DFT results

transition-state theory on ωB97M-V//r2SCAN+rVV10 run on a-SiO2 slab with 4.1 surface OH per nm², reaction O-H* + MoO2Cl2 → O-MoO2Cl* + HCl at a full inhibitor layer of trimethoxy(propyl)silane (bound by Si(nPr)(OMe)3 + H* → SiC5H13O2* + CH4O; 2.8 per nm²), less one molecule per cell,, 1.45 nm² surface unit cell, gas-phase pressure of 10 Pa (remark: not checked against measurements; one patch of a glass that a learned potential made; the slab has a lower form; with estimated vibrations) finished: log10 of the net turnover frequency in s⁻¹ at 250 °C, neglecting competing reactions = -0.7, log10 of the net turnover frequency in s⁻¹ at 400 °C, neglecting competing reactions = -0.7, log10 of the net turnover frequency in s⁻¹ at 550 °C, neglecting competing reactions = -0.6